First-principles data

low-density a-InGaZnO4 (ρ = 4.75 g/cm³), O atom (bonded to 3 In and 1 Ga; 3.19 Å from the defect) at interstitial H (charge -1; as H on metal; nearest metals Ga at 1.7 Å, In at 2.0 Å, In at 2.4 Å, In at 3.2 Å and Ga at 3.4 Å)
functional: r2SCAN
remark: not checked against measurements; a learned potential made the glass; usually not the lowest form at this charge; without the cell's charged background, about 0.2 eV higher per unit of positive charge; with the core hole its sign may differ
initial-state O 1s core-level binding energy shift relative to the O average in the defect-free film: 0.25 eV
initial-state oxygen 1s core-electron binding energy minus that of the same atom without the defect: -0.08 eV